- AlCd gate on a-SiO2: r²SCAN with HSE06 band edges (remark: a learned potential made the glass; doubtful) hole barrier 5.24 eV
- I222 Ag2BaSnS4(001) with a F-43m BeS(100) overlayer, fit 2: r²SCAN+rVV10 with HSE06 band edges valence offset (film less substrate) -1.65 eV, conduction offset (film less substrate) 1.11 eV
- Ti2N(110)/Cd(0001) interface: r²SCAN+rVV10 work of separation 2.38 J/m², work of adhesion (at most twice the metal's surface energy) 0.919 J/m², contact angle 0 degrees, spacing 1.83 Å
- NaSbO3/NaTaO3 heterostructure, (001) orientation, at the in-plane lattice constant of SrTiO3: a dielectric-dependent hybrid + spin-orbit coupling hole barrier from the first layer into the second -0.369 eV, computed first layer's gap 3.32 eV, computed second layer's gap 4.46 eV